GaInAuCa (space group Amm2) was studied in r2SCAN meta-GGA, where its bulk modulus equals 68 GPa.